Computed values

Task: estimate the r2SCAN+DMFT at 600 K with a fixed double counting, paramagnetic, with an assumed rate for phonons result for Fe$_2$IrGa (#216).
Answer: resistivity at 600 K by DMFT 160 μΩ cm and paramagnet's Seebeck coefficient at 600 K by DMFT -12 μV/K

Q: What does r2SCAN+DMFT at 600 K with a fixed double counting, paramagnetic, with an assumed rate for phonons give for Pr2Co15Ga2 (R-3m)?
A: The resistivity at 600 K by DMFT is 87 μΩ cm.

Task: estimate the r2SCAN+DMFT at 600 K with a fixed double counting, paramagnetic, with an assumed rate for phonons result for L21 Co$_2$FeAl (double counting: fixed, bands: r2scan, kelvin: 600).
Answer: resistivity at 600 K by DMFT 209 μΩ cm

Q: What does r2SCAN+DMFT at 600 K with a fixed double counting, paramagnetic, with an assumed rate for phonons give for DyFe2Si2 (I4/mmm)?
A: The resistivity at 600 K by DMFT is 101 μΩ cm.

Task: estimate the r2SCAN+DMFT at 600 K with a fixed double counting, paramagnetic, with an assumed rate for phonons result for Zr2MnFe3 (R-3m).
Answer: resistivity at 600 K by DMFT 108 μΩ cm

Task: estimate the r2SCAN+DMFT at 600 K with a fixed double counting, paramagnetic, with an assumed rate for phonons result for Fe5Ga2Si (I4/mmm).
Answer: resistivity at 600 K by DMFT 110 μΩ cm

Q: What does r2SCAN+DMFT at 600 K with a fixed double counting, paramagnetic, with an assumed rate for phonons give for Fe$_4$CoGe (#123)?
A: The resistivity at 600 K by DMFT is 125 μΩ cm and the paramagnet's Seebeck coefficient at 600 K by DMFT is 7 μV/K.

Task: estimate the r2SCAN+DMFT at 600 K with a fixed double counting, paramagnetic, with an assumed rate for phonons result for MnFe$_3$Al$_4$ (#123).
Answer: resistivity at 600 K by DMFT 102 μΩ cm and paramagnet's Seebeck coefficient at 600 K by DMFT -3 μV/K